First-principles data

With TASK, we obtain for a neutral H self-interstitial in calcium nitride hydride (Fd3̄m) (32 atoms/cell) a total magnetic moment per cell of 1 μ_B and a maximum spin magnetic moment on a single atom of 0.138 μ_B.
With HSE06, we obtain for the (11-20) surface of Ti4C2PSe (P-6m2) (4.8 Å film) a density of states within about 0.2 eV of the Fermi energy of 0.396 states/eV per atom.
With r2SCAN+SOC, we obtain for a substitutional Cd impurity at the Al site in intermetallic Pt₄Pd₃Al (C2/m) (1/4 substitution) (remark: doubtful: it includes the strain energy of another functional's geometry) a substitutional energy of 2.0 eV.
Calculations on the (110) surface of CsCl-type uranium arsenide (12.2 Å thick) with LDA (remark: doubtful: it includes the strain energy of another functional's geometry) yield an E_surf of 1.3 J m⁻².
Calculations on a substitutional Sb impurity at the Sn site in intermetallic La₄Sn₃ (I4̄3d) (1/12 substitution) with HSE06 yield a substitutional energy of -0.9 eV.
With PBEsol, we obtain for the (010) surface of Hf₃P (hafnium phosphide) (Cmcm) (10.2 Å thick) a density of states within about 0.2 eV of the Fermi energy of 0.966 states/eV per atom.
Calculations on CsRbAgP (cesium rubidium silver phosphide) (Ama2) with PET-OMat-S+D3(BJ) (machine-learned potential) yield a θD from elastic constants of 148.2 K.
With r2SCAN+D3(BJ), we obtain for the (112̄0) surface of Zr₄ZnInC₂ (zirconium zinc indium carbide) (P6̄m2) (6.6 Å thick) a workfunction of 3.1 eV.
Calculations on the (101̄0) surface of TiNi₂Si₆ (titanium nickel silicide) (P3̄m1) (6.4 Å thick) with r²SCAN yield an E_surf of 1.6 J m⁻².
Calculations on intermetallic Mn₂Fe₅Al (I4/mmm) with HSE06 yield a computed band gap of 0.0 eV.
Calculations on a substitutional Sb impurity at the Bi site in eulytine (bismuth orthosilicate) (1/8 substitution) with r²SCAN yield a substitutional energy of 0.1 eV.
With HSE06, we obtain for ordered Ba₀.₇₅Sr₀.₂₅O (Cmmm) a V/N of 20 Å3/atom.
Calculations on Ni5Ga6 (C2/m) with HSE12 yield a density of states within about 0.4 eV of the Fermi energy of 0.269 states/eV per atom.
Calculations on Al₂C (aluminum carbide) (P6₃/mmc) with HISS yield a density of states within about 0.4 eV of the Fermi energy of 0.011 states/eV per atom.
With PET-OMAD-S+D3(BJ) (machine-learned potential), we obtain for CdI2-type hafnium disulfide an enthalpy of formation of -1.7 eV per atom.
With r2SCAN+rVV10, we obtain for a neutral Zn monovacancy (next to 10 Zn) in intermetallic YNiZn₁₁ (P1̄) (26-atom simulation cell, with respect to the elemental phases) (remark: doubtful: it includes the strain energy of another functional's geometry) an energy of formation of 1.0 eV.
Calculations on the (112̄0) surface of intermetallic Co₃Ag₂Cu₂ (R3m) (3.9 Å thick) with PBEsol yield a density of states within about 0.2 eV of the Fermi energy of 0.742 states/eV per atom, a spin polarization ratio near the Fermi energy of -61.75 % and a maximum spin magnetic moment on a single atom of 1.917 μ_B.
Calculations on a neutral Pd vacancy in PtPdSi2 (P21/m) (32-atom cell, from the pure elements) with PET-OMAD-S (machine-learned potential) yield an energy of formation of 1.9 eV.
With HSE06, we obtain for a neutral Ga monovacancy (site 6 of 6) in Ga₆Al₂N₅P₃ (Pm) (32-atom simulation cell, with respect to the elemental phases) (remark: doubtful: it includes the strain energy of another functional's geometry) an energy of formation of 3.6 eV.
With evGW0@r2SCAN, we obtain for a substitutional Zn impurity at the Hg site (site 1 of 2) in BeHg₆Te₇ (beryllium mercury telluride) (R3) (1/12 substitution) a computed maximum bandgap in the neighbourhood of the Fermi energy of 0.407 eV and a computed HOMO-LUMO energy gap ΔEHL of 0.407 eV.
With HSE06, we obtain for neutral F in an interstitial position in LaIrSbO₆ (P312) (27-atom simulation cell, with respect to the elemental phases) (remark: doubtful: it includes the strain energy of another functional's geometry) an energy of formation of -0.8 eV.
With r²SCAN, we obtain for intermetallic CuRu₂PtZn (C2/c) a density of states within about 0.4 eV of the Fermi energy of 1.029 states/eV per atom and a mixing energy relative to Cu₃PtZn and Ru₃PtZn in the C2/c structure of 118.0 meV/atom.
Calculations on Pb3SSeTe (C2/m) with r²SCAN yield an enthalpy of formation of -0.6 eV per atom.
With HSE06, we obtain for tolovkite (IrSbS) a directionally averaged hole effective mass (harmonic mean) of 0.405 m_e.
With HSEsol, we obtain for the (11-20) surface of Ta3W3Mo (R3m) (11.3 Å film) a workfunction of 5.0 eV.
Calculations on In₄Ga₂B₂As₇N (Cm) (distant dopant pair) with r²SCAN yield a lattice parameter a of 13.66 Å, a lattice parameter b of 7.791 Å, a c of 13.74 Å and a minimum N–N separation of 5.338 Å.
With r²SCAN, we obtain for Co₂ZrTi₂Ge₄ (cobalt zirconium titanium germanide) (C2/m) an average distance d_avg from Ti to the 6 nearest atoms of 2.718 Å and an average distance d_avg from Zr to the 6 nearest atoms of 2.778 Å.
Calculations on the (010) surface of intermetallic HfIrAl₂ (Cmcm) (19.1 Å thick) with r2SCAN+SOC yield a workfunction of 3.6 eV.
Calculations on the (112̄0) surface of Rb₂LiAlF₆ (rubidium lithium aluminum fluoride) (P3̄m1) (11.7 Å thick) with r2SCAN+SOC yield a computed band gap of 6.6 eV.
With SevenNet-l3i5 (machine-learned potential), we obtain for Ca₄SiGeO₈ (Cmmm) an enthalpy of formation of -2.7 eV per atom.
With evGW0@r2SCAN, we obtain for La2Bi2O4IBr3 (I4mm) an E_onset (α = 10 μm⁻¹) of 5.011 eV, a R at 589 nm of 14.74 %, an index of refraction n for 589 nm light of 2.246, an optical constant k at λ = 589 nm of 0.000, an index of refraction n for 193 nm light of 3.059 and an optical constant k at λ = 193 nm of 1.222.
Calculations on SbSeCl (P3m1) with evGW0@r2SCAN yield a computed minimum direct band gap of 1.619 eV.